tetragonal Rb2MgGeTe4 (I-42m) by r2SCAN+rVV10 → band centre from the valence band top (filled shells, Te 5s) -10.03 eV, electrons per atom (filled shells, Te 5p) 4.8, band centre from the valence band top (filled shells, Te 5p) -1.39 eV
trigonal Cs3Sb2I6Cl3 (P-3m1) by r2SCAN+rVV10 → band centre from the valence band top (filled shells, I 5p) -1.78 eV, electrons per atom (filled shells, Cl 3p) 5.6, band centre from the valence band top (filled shells, Cl 3p) -2.71 eV
monoclinic silver protactinium chloride (AgPaCl6) (C2/m) by r2SCAN+rVV10 → band centre from the valence band top (filled shells, Cl 3p) -2.64 eV
monoclinic nickel gallium sulfide (NiGa2S4) (C2) by DFT-r2SCAN → band centre from the valence band top (filled shells, S 3p) -3.06 eV
rhombohedral rubidium sodium uranium bromide (RbNa2UBr6) (R3) by r2SCAN+U → band centre from the valence band top (filled shells, Br 4p) -3.19 eV
monoclinic ordered Cs1.5Na0.5ThSe3 (C2/m) by r2SCAN+rVV10 → band centre from the valence band top (filled shells, Se 4p) -0.95 eV
monoclinic ThICl3 (C2/m) by r2SCAN+rVV10 → band centre from the valence band top (filled shells, Cl 3p) -2.28 eV
orthorhombic cesium thallium antimonide (Cs3TlSb2) (Ibam) by r2SCAN+rVV10 → band centre from the valence band top (filled shells, Sb 5s) -7.92 eV, electrons per atom (filled shells, Sb 5p) 4.1, band centre from the valence band top (filled shells, Sb 5p) -0.88 eV